When rhombohedral GeTe(112̄0) covered by monoclinic Li₃TaO₄(001) is calculated with r²SCAN+rVV10 with HSE06 band edges, the valence-band offset (Li₃TaO₄ minus GeTe) is -3.95 eV and the conduction-band offset (Li₃TaO₄ minus GeTe) is 1.50 eV.
We ran r²SCAN+rVV10 with HSE06 band edges on rhombohedral TlBiS₂(101̄4) covered by cubic PbTiO₃(110), coincidence cell 2 and found that its valence-band offset (PbTiO₃ minus TlBiS₂) is -2.00 eV and its conduction-band offset (PbTiO₃ minus TlBiS₂) is 0.309 eV.
When P63/mmc Hf(10-11) on P42/mnm SnO2(101) is calculated with r²SCAN+rVV10 (remark: this method failed a lab check: work of separation), the work of separation W_sep is 5.80 J m-2.
We ran r²SCAN+rVV10 on Ir(001) deposited on β-gallia-type Ga₂O₃(100) (remark: this method failed a lab check: a work of adhesion's change between two substrates) and found that its work of separation W_sep is 1.16 J m-2, its effective work of adhesion min(W_sep, 2γ_metal) is 1.16 J m-2 and its Young contact angle θ_Y is 132 deg.
We ran r²SCAN+rVV10 on Fm-3m K2Pt(110) on Fd-3m Ca2Ta2O7(110) and found that its work of separation W_sep is 0.735 J m-2, its shortest interatomic distance across the interface is 2.51 Å and its interface dipole potential is -0.457 eV.
We ran HSE06+SOC on the Mg₀.₄₃₇₅Cd₀.₅₆₂₅S/ZnTe₀.₂₅Se₀.₇₅ heterojunction on Zn₀.₆₈₇₅Cd₀.₃₁₂₅Se(110) and found that its conduction-band offset (ZnTe0.25Se0.75 minus Mg0.4375Cd0.5625S) is 0.225 eV, its valence-band offset (Mg0.4375Cd0.5625S minus ZnTe0.25Se0.75) is -1.30 eV, its calculated band gap E_g of Mg0.4375Cd0.5625S is 2.96 eV and its calculated band gap E_g of ZnTe0.25Se0.75 is 1.88 eV.
We ran r²SCAN+rVV10 on trigonal SnS₂(0001) on tetragonal CuGaS₂(101) and found that its work of separation W_sep is 0.295 J m-2, its shortest interatomic distance across the interface is 2.22 Å and its interface dipole potential is 0.0674 eV.
We ran r²SCAN+rVV10 on zircon-type ZrSiO₄(100) on rhombohedral NaHoS₂(0001) and found that its work of separation W_sep is 0.339 J m-2, its shortest interatomic distance across the interface is 2.33 Å and its interface dipole potential is 0.514 eV.
When cubic AlAs(100) covered by perovskite SrBiO₃(010) is calculated with r²SCAN+rVV10 with HSE06 band edges, the valence-band offset (SrBiO₃ minus AlAs) is -0.401 eV and the conduction-band offset (SrBiO₃ minus AlAs) is -1.29 eV.
We ran HSE06+SOC on the GaAs₀.₁₂₅P₀.₅₆₂₅Sb₀.₃₁₂₅/Ge heterojunction on Ge(110) (remark: this method failed a lab check: barrier for electrons) and found that its conduction-band offset (Ge minus GaAs₀.₁₂₅P₀.₅₆₂₅Sb₀.₃₁₂₅) is -0.326 eV.
We ran r²SCAN+rVV10 on orthorhombic Ti₆Ge₅(010) on cubic CoSi(110) and found that its work of separation W_sep is 2.85 J m-2, its shortest interatomic distance across the interface is 2.24 Å and its contact potential difference V_CPD is -1.12 eV.
We ran r²SCAN with HSE06 band edges on Mo on Si(110) (remark: this method failed a lab check: a barrier's change between two contacts on one III–V crystal; this method failed a lab check: a barrier's change between two nitrides or other such compounds on Si or Ge) and found that its barrier height Φ_Bn is 0.434 eV and its barrier height Φ_Bp is 0.685 eV. In the lab, Mo on Si shows a Schottky barrier for electrons of 0.68 eV (300 K) and a Schottky barrier for holes of 0.42 eV (p-type Si).
When rutile IrO₂(110)/cubic Ge(100) is calculated with r²SCAN+rVV10 with HSE06 band edges (remark: this method failed a lab check: a barrier's change between two metals on one substrate), the barrier height Φ_Bn is 0.641 eV and the barrier height Φ_Bp is 0.0298 eV.
We ran r²SCAN+rVV10 on cubic SrTiO₃(100) on tetragonal WO₃(001) and found that its shortest interatomic distance across the interface is 2.74 Å.
When Pnma GdAlO3(100) on Pm-3m BaSnO3(110) is calculated with r²SCAN+rVV10, the work of separation W_sep is 2.02 J m-2, the shortest interatomic distance across the interface is 1.84 Å and the interface dipole potential is 0.578 eV.
We ran r²SCAN+rVV10 on bcc Mo(111) on hexagonal PbI₂(0001) (remark: this method failed a lab check: work of separation) and found that its work of separation W_sep is 0.691 J m-2.
We ran r²SCAN+rVV10 on I41/amd Zr9S2(001) on P63/mmc Ru(0001) and found that its work of separation W_sep is 4.43 J m-2, its shortest interatomic distance across the interface is 2.33 Å and its contact potential difference V_CPD is -1.48 eV.
When Pm-3m LaAlO3(110) on Ima2 Ca2Al2O5(010) is calculated with r²SCAN+rVV10 with HSE06 band edges, the valence-band offset (LaAlO₃ minus Ca₂Al₂O₅) is -0.604 eV and the conduction-band offset (LaAlO₃ minus Ca₂Al₂O₅) is -1.02 eV.
We ran r²SCAN+rVV10 with HSE06 band edges on hexagonal BeO(112̄0) covered by SiO₂(101) (I4̄2d) and found that its valence-band offset (SiO₂ minus BeO) is 0.196 eV and its conduction-band offset (SiO₂ minus BeO) is -1.57 eV.
When Pm-3m TmIn3(100) on Fm-3m CsF(100) is calculated with r²SCAN+rVV10, the shortest interatomic distance across the interface is 2.11 Å and the interface dipole potential is 3.43 eV.
We ran r²SCAN+rVV10 with HSE06 band edges on cubic SrS(100) covered by tetragonal LuPO₄(110) and found that its valence-band offset (LuPO₄ minus SrS) is -2.90 eV and its conduction-band offset (LuPO₄ minus SrS) is 1.97 eV.
We ran r²SCAN+rVV10 with HSE06 band edges on hexagonal Zr(101̄1)/trigonal BaSb₂O₆(101̄1) (remark: this method failed a lab check: a barrier's change between two metals on one substrate) and found that its barrier height Φ_Bn is 0.345 eV and its barrier height Φ_Bp is 4.52 eV.
When tetragonal CuInSe₂(110) covered by orthorhombic Sr₂Nb₂O₇(010) is calculated with r²SCAN+rVV10 with HSE06 band edges, the valence-band offset (Sr₂Nb₂O₇ minus CuInSe₂) is -3.47 eV and the conduction-band offset (Sr₂Nb₂O₇ minus CuInSe₂) is -0.160 eV.
We ran r²SCAN+rVV10 with HSE06 band edges on rhombohedral CdCN₂(011̄2) covered by hexagonal GaN(112̄0) and found that its valence-band offset (GaN minus CdCN₂) is -0.248 eV and its conduction-band offset (GaN minus CdCN₂) is -0.646 eV.